DFT results

crystal & space group & theory & Fröhlich coupling constant α for electrons & effective LO phonon energy ħω_LO [meV] \\
\hline
PtNiBa2O6 & P-3m1 & r2SCAN+U & 5.73 & 24 \\